| formula | space group | case | method | shortest C-B distance [Å] | distance of C from the nearest ideal B site [Å] |
|---|---|---|---|---|---|
| hexagonal zirconium diboride | No. 191 | C_i defect, most stable position, C coordination: 2 B | DFT (r2SCAN) | 1.39 | 0.91 |